{"compound": "ordered GaSe0.5S0.5", "space_group": "P-6m2", "system": "antimony at the selenium position, 1 of 8 replaced", "method": "PBE0", "calculated HOMO-LUMO energy gap ΔEHL [eV]": 0.000}